We ran r²SCAN+rVV10 on SrAs2O6 [P-31m] and found that its theoretical density is 4.99 g/cm^3, its formation energy with respect to competing phases is -97 meV/atom and its energy of cohesion is 4.79 eV per atom. We ran r²SCAN+rVV10 on K4Pt2C4H [Cm] and found that its theoretical density is 4.20 g/cm^3, its energy of cohesion is 4.54 eV per atom and its density of states at the Fermi energy is 0.12 per eV per atom.